First-principles data

* CsCl-type FeSi(110) surface, 13.5 Å thick film: rMS-RPBEl electronic DOS in a window of about ±0.2 eV centered on the Fermi energy 0.289 states/eV per atom
* AgAu2SrGe, (010) surface slab, t_film ≈ 9 Å, surface ∥ parent {100}_tet, Si replacing the outermost Ge: SOGGA electronic DOS in a window of about ±0.2 eV centered on the Fermi energy 0.422 states/eV per atom
* In4CuPt2(11-20) surface (R-3m, rhombohedral), 10.7 Å thick film: MS0 electronic DOS in a window of about ±0.2 eV centered on the Fermi energy 0.458 states/eV per atom
* 1T-PdSe2, 2D slab, 2-layer-thick film: DFT (LDA) electronic DOS in a window of about ±0.2 eV centered on the Fermi energy 0.425 states/eV per atom
* MoP2(100) surface (Cmc2_1, orthorhombic), 4.7 Å thick film: DFT (LDA) electronic DOS in a window of about ±0.2 eV centered on the Fermi energy 0.643 states/eV per atom
* W6Ag (R-3), (10-10) surface, 6.9 Å film: DFT (r2SCAN) electronic DOS in a window of about ±0.2 eV centered on the Fermi energy 0.766 states/eV per atom
* AuMn2N (R-3m, rhombohedral): WC electronic DOS in a window of about ±0.2 eV centered on the Fermi energy 0.537 states/eV per atom, ⟨v_F⟩ 3.080 10⁵ m/s, spin polarisation of the electronic states near the Fermi level -45.52 %, highest spin moment of any atom 2.310 μB
* LaPtGa2, (001) film, about 9 Å thick (on the ordered crystal's own axes), with Al for the outermost Ga: optB88-vdW electronic DOS in a window of about ±0.2 eV centered on the Fermi energy 0.939 states/eV per atom
* ZnCuIrSr(11-20) surface (R3m, rhombohedral), 8.6 Å thick film: DFT (r2SCAN) electronic DOS in a window of about ±0.2 eV centered on the Fermi energy 0.460 states/eV per atom
* AlMn (P4/mmm, tetragonal): DFT (LDA) electronic DOS in a window of about ±0.2 eV centered on the Fermi energy 0.552 states/eV per atom, ⟨v_F⟩ 4.640 10⁵ m/s, spin polarisation of the electronic states near the Fermi level -43.44 %, highest spin moment of any atom 2.486 μB; vs observed: AlMn (τ, P4/mmm): ordered moment 1.94 μB (for Mn)
* Al2Cu2Co(110) surface (I4mm, tetragonal), 4.2 Å thick film: r²SCAN+rVV10 electronic DOS in a window of about ±0.2 eV centered on the Fermi energy 0.344 states/eV per atom, spin polarisation of the electronic states near the Fermi level -1.53 %, highest spin moment of any atom 1.683 μB
* Cu4Pt5Mo(101) surface (P4/mmm, tetragonal), 5.4 Å thick film: r²SCAN+D3(BJ)+SOC electronic DOS in a window of about ±0.2 eV centered on the Fermi energy 0.853 states/eV per atom
* VTi2CN2 (I4/mmm, tetragonal): hybrid DFT (HSE06) electronic DOS in a window of about ±0.2 eV centered on the Fermi energy 0.315 states/eV per atom
* TaAs2, (101) film, about 10 Å thick, with Si for the outermost As: DFT-PBEsol electronic DOS in a window of about ±0.2 eV centered on the Fermi energy 0.420 states/eV per atom
* W2Ta5 (R-3m, rhombohedral): BEEF-vdW electronic DOS in a window of about ±0.2 eV centered on the Fermi energy 0.972 states/eV per atom
* Sn2Au3(010) surface (Fdd2, orthorhombic), 10.4 Å thick film: DFT-PBEsol electronic DOS in a window of about ±0.2 eV centered on the Fermi energy 0.365 states/eV per atom
* W2Ga2Al7 (C2/m), (010) surface, 12.2 Å film: DFT (r2SCAN) electronic DOS in a window of about ±0.2 eV centered on the Fermi energy 0.472 states/eV per atom
* In2PtRhBa(100) surface (P4/nmm, tetragonal), 7.0 Å thick film: r²SCAN+SOC electronic DOS in a window of about ±0.2 eV centered on the Fermi energy 0.478 states/eV per atom
* BiMg5, (10-10) surface slab, thickness ≈ 8 Å, indexed as {11-20} in the underlying hexagonal cell, Al substituted for the outermost Mg: DFT (LDA) (remark: doubtful) electronic DOS in a window of about ±0.2 eV centered on the Fermi energy 0.317 states/eV per atom
* VHf2C3(10-10) surface (P-3m1, trigonal), 5.5 Å thick film: hybrid DFT (HSE06) electronic DOS in a window of about ±0.2 eV centered on the Fermi energy 0.149 states/eV per atom
* RhMo(110) surface (P4/mmm, tetragonal), 11.5 Å thick film: DFT-PBEsol electronic DOS in a window of about ±0.2 eV centered on the Fermi energy 0.874 states/eV per atom
* In4Ni3(110) surface (C2/m, monoclinic), 7.8 Å thick film: DFT (r2SCAN) (remark: doubtful) electronic DOS in a window of about ±0.2 eV centered on the Fermi energy 0.670 states/eV per atom
* Ni5SnSe2 (I4/mmm): rVV10 electronic DOS in a window of about ±0.2 eV centered on the Fermi energy 0.653 states/eV per atom
* Ni2NbSi2(100) surface (I4/mmm, tetragonal), 5.4 Å thick film: hybrid DFT (HSE06) electronic DOS in a window of about ±0.2 eV centered on the Fermi energy 0.540 states/eV per atom
* CoIr3(100) surface (I4/mmm, tetragonal), 5.6 Å thick film: hybrid DFT (HSE06) (remark: doubtful) electronic DOS in a window of about ±0.2 eV centered on the Fermi energy 0.629 states/eV per atom
* GaPdY2(110) surface (Fm-3m, cubic), 7.4 Å thick film: DFT (LDA) electronic DOS in a window of about ±0.2 eV centered on the Fermi energy 0.787 states/eV per atom
* Hf3Mn2Ag (P4/mmm): DFT-PBEsol electronic DOS in a window of about ±0.2 eV centered on the Fermi energy 0.811 states/eV per atom
* Co4IrRu2(11-20) surface (R3m, rhombohedral), 6.5 Å thick film: optPBE-vdW electronic DOS in a window of about ±0.2 eV centered on the Fermi energy 1.355 states/eV per atom, spin polarisation of the electronic states near the Fermi level -21.01 %, highest spin moment of any atom 1.708 μB
* GaRhLa(11-20) surface (P6_3/mmc, hexagonal), 4.4 Å thick film: r²SCAN+SOC (remark: doubtful) electronic DOS in a window of about ±0.2 eV centered on the Fermi energy 0.664 states/eV per atom
* YGe(100) surface (Pnma, orthorhombic), 7.9 Å thick film: hybrid DFT (HSE06) electronic DOS in a window of about ±0.2 eV centered on the Fermi energy 0.573 states/eV per atom
* Cu4Pd5V(110) surface (P4/mmm, tetragonal), 8.5 Å thick film: EV93 electronic DOS in a window of about ±0.2 eV centered on the Fermi energy 0.589 states/eV per atom, spin polarisation of the electronic states near the Fermi level 26.15 %, highest spin moment of any atom 1.997 μB
* V5MnFe4 (P4/mmm): WC electronic DOS in a window of about ±0.2 eV centered on the Fermi energy 1.195 states/eV per atom, spin polarisation of the electronic states near the Fermi level 57.04 %, highest spin moment of any atom 0.906 μB